Y8C2Bi3Sb (Amm2, #38) by r²SCAN -> average distance from Bi to its 9 nearest neighbors 3.358 Å